Simulation summary

Q: What does harmonic transition-state theory on optB88-vdW//rev-vdW-DF2 give for the reaction CH3NH* → CH3N* + H* on Mo(321) (remark: the same calculation in rev-vdW-DF2 missed its lab check on barriers)?
A: The lg(k$_{fwd}$/s⁻¹) at 200 °C is 3.9, the lg(k$_{fwd}$/s⁻¹) at 300 °C is 5.5, the lg(k$_{fwd}$/s⁻¹) at 400 °C is 6.6 and the base-10 logarithm of the per-site reverse rate constant in s⁻¹ at 300 °C and unit coverages is -0.2.

Task: estimate the harmonic transition-state theory on rev-vdW-DF2 result for the reaction Sc(C2H5)Cp2* → ScCp2* + C2H5* on Al/Sc-terminated Al3Sc(111) (remark: this method missed its lab check on barriers; the saddle has no imaginary mode on a rigid slab).
Answer: lg(k$_{fwd}$/s⁻¹) at 200 °C 12.5, lg(k$_{fwd}$/s⁻¹) at 300 °C 12.5, lg(k$_{fwd}$/s⁻¹) at 400 °C 12.5 and base-10 logarithm of the per-site reverse rate constant in s⁻¹ at 300 °C and unit coverages 7.7

Q: What does harmonic transition-state theory on r2SCAN+rVV10//rev-vdW-DF2 give for the reaction CH3C(CH2)CHC(CH3)CH2O* → CH3C(CH)CHC(CH3)CH2O* + H* on Ru(10-11) (remark: the same calculation in rev-vdW-DF2 missed its lab check on barriers)?
A: The lg(k$_{fwd}$/s⁻¹) at 200 °C is 8.7, the lg(k$_{fwd}$/s⁻¹) at 300 °C is 9.4, the lg(k$_{fwd}$/s⁻¹) at 400 °C is 9.9 and the base-10 logarithm of the per-site reverse rate constant in s⁻¹ at 300 °C and unit coverages is 3.3.

Q: What does harmonic transition-state theory on rev-vdW-DF2 give for the elementary step SiHF* + * → SiF* + H* on C54-TiSi$_2$(111) with Si termination (remark: this method missed its lab check on barriers; the surface itself rearranges)?
A: The lg(k$_{fwd}$/s⁻¹) at 200 °C is 6.7, the lg(k$_{fwd}$/s⁻¹) at 300 °C is 7.7, the lg(k$_{fwd}$/s⁻¹) at 400 °C is 8.4 and the base-10 logarithm of the per-site reverse rate constant in s⁻¹ at 300 °C and unit coverages is 9.1.

Task: estimate the harmonic transition-state theory on optB88-vdW//rev-vdW-DF2 result for dissociation of adsorbed CHC into C2* and H* on Si-terminated NbSi$_2$(10$\bar{1}$2) (remark: the same calculation in rev-vdW-DF2 missed its lab check on barriers).
Answer: lg(k$_{fwd}$/s⁻¹) at 200 °C -2.8, lg(k$_{fwd}$/s⁻¹) at 300 °C 0.0, lg(k$_{fwd}$/s⁻¹) at 400 °C 2.0 and base-10 logarithm of the per-site reverse rate constant in s⁻¹ at 300 °C and unit coverages 5.0

Q: What does harmonic transition-state theory on RPBE//rev-vdW-DF2 give for HF* + * → F* + H* on Si-terminated tetragonal WSi$_2$(112), with * a surface site?
A: The lg(k$_{fwd}$/s⁻¹) at 200 °C is 7.5, the lg(k$_{fwd}$/s⁻¹) at 300 °C is 8.2, the lg(k$_{fwd}$/s⁻¹) at 400 °C is 8.6, the base-10 logarithm of the per-site reverse rate constant in s⁻¹ at 300 °C and unit coverages is -8.4 and the log10 of the reaction probability per gas-surface collision at 300 °C is -5.2.

Task: estimate the harmonic transition-state theory on r2SCAN+rVV10//rev-vdW-DF2 result for H$_2$(ads) + F(ads) → HF(ads) + H(ads) on Al-terminated Al$_3$Ta(110) (remark: the same calculation in rev-vdW-DF2 missed its lab check on barriers).
Answer: 200 °C forward rate constant per site at unit coverages, log10(k/s⁻¹) -6.3, 300 °C forward rate constant per site at unit coverages, log10(k/s⁻¹) -3.4, 400 °C forward rate constant per site at unit coverages, log10(k/s⁻¹) -1.4 and base-10 logarithm of the per-site reverse rate constant in s⁻¹ at 300 °C and unit coverages 11.9

Task: estimate the harmonic transition-state theory on RPBE//rev-vdW-DF2 result for the reaction Al(CH2CHCH2)Cl2* → Al(CH2CHCH2)Cl* + Cl* on Al/Rh-terminated RhAl(110).
Answer: lg(k$_{fwd}$/s⁻¹) at 200 °C 11.6, lg(k$_{fwd}$/s⁻¹) at 300 °C 11.9, lg(k$_{fwd}$/s⁻¹) at 400 °C 12.1, base-10 logarithm of the per-site reverse rate constant in s⁻¹ at 300 °C and unit coverages 10.2 and log10 of the reaction probability per gas-surface collision at 300 °C 0.0

Q: What does harmonic transition-state theory on r2SCAN+rVV10//rev-vdW-DF2 give for the reaction CH3C(O)NCH2* → CH3C(O)NCH* + H* on Rh(111) (remark: the same calculation in rev-vdW-DF2 missed its lab check on barriers; the slab's lower magnetic state isn't used)?
A: The lg(k$_{fwd}$/s⁻¹) at 200 °C is 7.2, the lg(k$_{fwd}$/s⁻¹) at 300 °C is 8.3, the lg(k$_{fwd}$/s⁻¹) at 400 °C is 9.1, the base-10 logarithm of the per-site reverse rate constant in s⁻¹ at 300 °C and unit coverages is 7.1 and the log10 of the reaction probability per gas-surface collision at 300 °C is 0.0.

Task: estimate the harmonic transition-state theory on rev-vdW-DF2 result for the surface step CH$_3$N(CH$_3$)CH$_2$C(CH$_3$)(O)O* + O* → CH$_3$N(CH$_2$)CH$_2$C(CH$_3$)(O)O* + OH* on the (111) face of copper (remark: this method missed its lab check on barriers).
Answer: 200 °C forward rate constant per site at unit coverages, log10(k/s⁻¹) 5.1, 300 °C forward rate constant per site at unit coverages, log10(k/s⁻¹) 6.7, 400 °C forward rate constant per site at unit coverages, log10(k/s⁻¹) 7.8 and base-10 logarithm of the per-site reverse rate constant in s⁻¹ at 300 °C and unit coverages 5.9

Q: What does harmonic transition-state theory on RPBE//rev-vdW-DF2 give for the splitting of surface-bound SiH$_3$Cl into surface-bound SiH$_2$Cl and H on the Ni/Si-terminated (111) face of NiSi already carrying 2.6 adsorbed silicon atoms per square nanometer (periodic surface cell of 1.16 square nanometres) (remark: the reactant is unbound in this method, so this means little)?
A: The lg(k$_{fwd}$/s⁻¹) at 200 °C is 6.4, the lg(k$_{fwd}$/s⁻¹) at 300 °C is 7.3 and the lg(k$_{fwd}$/s⁻¹) at 400 °C is 7.9.

Task: estimate the harmonic transition-state theory on rev-vdW-DF2 result for the reaction Al(CH3CH(CH2)CH3)(iPr-amd)* → Al(iPr-amd)* + CH3CH(CH2)CH3* on Al/Ni-terminated NiAl(110) (iPr-amd: N,N'-diisopropylacetamidinate) (remark: this method missed its lab check on barriers).
Answer: lg(k$_{fwd}$/s⁻¹) at 200 °C 6.7, lg(k$_{fwd}$/s⁻¹) at 300 °C 8.0, lg(k$_{fwd}$/s⁻¹) at 400 °C 8.9 and base-10 logarithm of the per-site reverse rate constant in s⁻¹ at 300 °C and unit coverages 9.6

Q: What does harmonic transition-state theory on rev-vdW-DF2 give for the elementary step cyclo[C(CH$_3$)(SiI$_3$)CHCHCHCH]* → C5H4Me* + SiI$_3$* on the silicon-terminated PtSi(011) surface (cell with b < a < c) (remark: this method missed its lab check on barriers)?
A: The lg(k$_{fwd}$/s⁻¹) at 200 °C is 3.1, the lg(k$_{fwd}$/s⁻¹) at 300 °C is 5.1, the lg(k$_{fwd}$/s⁻¹) at 400 °C is 6.5 and the log10 of the reaction probability per gas-surface collision at 300 °C is 0.0.

Q: What does harmonic transition-state theory on optB88-vdW//rev-vdW-DF2 give for the conversion of adsorbed NH$_2$ and adsorbed oxygen into adsorbed NH and adsorbed OH on N/Ti-terminated TiN(100) (remark: the same calculation in rev-vdW-DF2 missed its lab check on barriers)?
A: The 200 °C forward rate constant per site at unit coverages, log10(k/s⁻¹) is 6.2, the 300 °C forward rate constant per site at unit coverages, log10(k/s⁻¹) is 7.2, the 400 °C forward rate constant per site at unit coverages, log10(k/s⁻¹) is 7.9 and the base-10 logarithm of the per-site reverse rate constant in s⁻¹ at 300 °C and unit coverages is 12.3.

Task: estimate the harmonic transition-state theory on optB88-vdW//rev-vdW-DF2 result for the reaction Me-amd* → CH3NC(CH3)NCH2* + H* on Ir(111) (Me-amd: N,N'-dimethylacetamidinate) (remark: the same calculation in rev-vdW-DF2 missed its lab check on barriers).
Answer: lg(k$_{fwd}$/s⁻¹) at 200 °C 5.5, lg(k$_{fwd}$/s⁻¹) at 300 °C 6.8, lg(k$_{fwd}$/s⁻¹) at 400 °C 7.7 and base-10 logarithm of the per-site reverse rate constant in s⁻¹ at 300 °C and unit coverages 3.6

Task: estimate the harmonic transition-state theory on rev-vdW-DF2 result for the reaction AlH3(N(CH3)3)* → AlH2(N(CH3)3)* + H* on Al-terminated θ-CuAl2(001) precovered with 1.1 acac per nm² (1.83 nm² cell, acac: acetylacetonate) (remark: this method missed its lab check on clean surfaces' barriers; may be too fast, as any rise to the separated fragments isn't counted).
Answer: lg(k$_{fwd}$/s⁻¹) at 200 °C 7.9, lg(k$_{fwd}$/s⁻¹) at 300 °C 8.9, lg(k$_{fwd}$/s⁻¹) at 400 °C 9.6 and common logarithm of the reaction probability per surface collision from the gas phase at 300 °C, layer blocking not included 0.0

Q: What does harmonic transition-state theory on optB88-vdW//rev-vdW-DF2 give for conversion of adsorbed cyclic CCCHCHCH into adsorbed CHCHCHCC on RuAl(100) with Al termination (remark: the same calculation in rev-vdW-DF2 missed its lab check on barriers)?
A: The lg(k$_{fwd}$/s⁻¹) at 200 °C is -4.8, the lg(k$_{fwd}$/s⁻¹) at 300 °C is -1.6, the lg(k$_{fwd}$/s⁻¹) at 400 °C is 0.7 and the 300 °C reverse rate constant, log10(k/s⁻¹) is 8.9.

Task: estimate the harmonic transition-state theory on r2SCAN+rVV10//rev-vdW-DF2 result for the surface reaction SiH$_3$SiH$_2$(ads) → SiH$_3$(ads) + SiH$_2$(ads) on Co/Si-terminated CoSi(100) with preadsorbed Si at a coverage of 12.8 nm⁻² (periodic surface cell of 1.17 square nanometres) (remark: the same calculation in rev-vdW-DF2 missed its lab check on clean surfaces' barriers; the slab's lower magnetic state isn't used).
Answer: lg(k$_{fwd}$/s⁻¹) at 200 °C 1.7, lg(k$_{fwd}$/s⁻¹) at 300 °C 3.5, lg(k$_{fwd}$/s⁻¹) at 400 °C 4.7 and base-10 logarithm of the per-site reverse rate constant in s⁻¹ at 300 °C and unit coverages 1.5

Q: What does harmonic transition-state theory on optB88-vdW//rev-vdW-DF2 give for the reaction SiF3* → SiF2* + F* on Si-terminated tetragonal MoSi2(112) (remark: the same calculation in rev-vdW-DF2 missed its lab check on barriers)?
A: The lg(k$_{fwd}$/s⁻¹) at 200 °C is 7.4, the lg(k$_{fwd}$/s⁻¹) at 300 °C is 8.2, the lg(k$_{fwd}$/s⁻¹) at 400 °C is 8.8 and the base-10 logarithm of the per-site reverse rate constant in s⁻¹ at 300 °C and unit coverages is 9.0.

Q: What does harmonic transition-state theory on RPBE//rev-vdW-DF2 give for the reaction Pt(acac)2* → Pt(acac)* + acac* on Pt(111) (acac: acetylacetonate) (remark: DFT didn't follow the whole path; the saddle is mainly another motion than the bond's breaking; the reactant is unbound in this method, so this means little)?
A: The lg(k$_{fwd}$/s⁻¹) at 200 °C is 8.4, the lg(k$_{fwd}$/s⁻¹) at 300 °C is 9.5 and the lg(k$_{fwd}$/s⁻¹) at 400 °C is 10.3.

Task: estimate the harmonic transition-state theory on optB88-vdW//rev-vdW-DF2 result for decomposition of adsorbed COH to adsorbed OH and adsorbed atomic carbon on Si-terminated CoSi$_2$(111) (remark: the same calculation in rev-vdW-DF2 missed its lab check on barriers).
Answer: lg(k$_{fwd}$/s⁻¹) at 200 °C 3.9, lg(k$_{fwd}$/s⁻¹) at 300 °C 5.4 and lg(k$_{fwd}$/s⁻¹) at 400 °C 6.5

Q: What does harmonic transition-state theory on RPBE//rev-vdW-DF2 give for the reaction Sc(CH3NC(CH3)NCH2)(Me-amd)2* → Sc(Me-amd)2* + CH3NC(CH3)NCH2* on Sc/Si-terminated ScSi(010) (axes c < a < b) (Me-amd: N,N'-dimethylacetamidinate) (remark: the program warned about an electronic state)?
A: The lg(k$_{fwd}$/s⁻¹) at 200 °C is 3.2, the lg(k$_{fwd}$/s⁻¹) at 300 °C is 4.6, the lg(k$_{fwd}$/s⁻¹) at 400 °C is 5.7 and the base-10 logarithm of the per-site reverse rate constant in s⁻¹ at 300 °C and unit coverages is -0.3.

Task: estimate the harmonic transition-state theory on r2SCAN+rVV10//rev-vdW-DF2 result for the reaction CH2CCH* → CH2CC* + H* on Mo/N-terminated β-Mo2N(001) (remark: the same calculation in rev-vdW-DF2 missed its lab check on barriers; the program warned about an electronic state).
Answer: lg(k$_{fwd}$/s⁻¹) at 200 °C 11.3, lg(k$_{fwd}$/s⁻¹) at 300 °C 11.6, lg(k$_{fwd}$/s⁻¹) at 400 °C 11.8 and base-10 logarithm of the per-site reverse rate constant in s⁻¹ at 300 °C and unit coverages 8.8

Q: What does harmonic transition-state theory on RPBE//rev-vdW-DF2 give for dissociation of adsorbed SiCl$_2$F$_2$ into SiCl$_2$F* and F* on Si-terminated TaSi$_2$(10$\bar{1}$2) (remark: the saddle is mainly another motion than the bond's breaking; the reactant is unbound in this method, so this means little)?
A: The lg(k$_{fwd}$/s⁻¹) at 200 °C is 2.7, the lg(k$_{fwd}$/s⁻¹) at 300 °C is 4.3 and the lg(k$_{fwd}$/s⁻¹) at 400 °C is 5.4.

Q: What does harmonic transition-state theory on r2SCAN+rVV10//rev-vdW-DF2 give for the formation of Ir(CO)$_3$* and CH$_3$CHCH$_2$* from Ir(CH$_2$CHCH$_2$)(CO)$_3$* and H* on the Si-terminated (011) facet of IrSi (unit cell with b < a < c) (remark: the same calculation in rev-vdW-DF2 missed its lab check on barriers; a much lower path may exist; DFT didn't follow the whole path)?
A: The 200 °C forward rate constant per site at unit coverages, log10(k/s⁻¹) is -7.8, the 300 °C forward rate constant per site at unit coverages, log10(k/s⁻¹) is -4.1, the 400 °C forward rate constant per site at unit coverages, log10(k/s⁻¹) is -1.6 and the base-10 logarithm of the per-site reverse rate constant in s⁻¹ at 300 °C and unit coverages is -11.2.

Q: What does harmonic transition-state theory on r2SCAN+rVV10//rev-vdW-DF2 give for the reaction Si2* → 2 Si* on Si-terminated MnP-type RhSi(011) (axes b < a < c) (remark: the same calculation in rev-vdW-DF2 missed its lab check on barriers)?
A: The lg(k$_{fwd}$/s⁻¹) at 200 °C is 11.5, the lg(k$_{fwd}$/s⁻¹) at 300 °C is 11.7, the lg(k$_{fwd}$/s⁻¹) at 400 °C is 11.8 and the base-10 logarithm of the per-site reverse rate constant in s⁻¹ at 300 °C and unit coverages is 7.4.

Q: What does harmonic transition-state theory on RPBE//rev-vdW-DF2 give for CHCN* → CH* + CN* on Co(0001)?
A: The lg(k$_{fwd}$/s⁻¹) at 200 °C is 5.5, the lg(k$_{fwd}$/s⁻¹) at 300 °C is 6.7, the lg(k$_{fwd}$/s⁻¹) at 400 °C is 7.6 and the base-10 logarithm of the per-site reverse rate constant in s⁻¹ at 300 °C and unit coverages is 4.1.

Task: estimate the harmonic transition-state theory on rev-vdW-DF2 result for hydrogen transfer from adsorbed BH$_2$OCH(CH$_2$N(CH$_3$)$_2$)(CH$_3$) to the Ni(111) surface leaving adsorbed BHOCH(CH$_2$N(CH$_3$)$_2$)(CH$_3$) (remark: this method missed its lab check on barriers).
Answer: lg(k$_{fwd}$/s⁻¹) at 200 °C 13.0, lg(k$_{fwd}$/s⁻¹) at 300 °C 13.1, lg(k$_{fwd}$/s⁻¹) at 400 °C 13.1, base-10 logarithm of the per-site reverse rate constant in s⁻¹ at 300 °C and unit coverages 9.1 and log10 of the reaction probability per gas-surface collision at 300 °C 0.0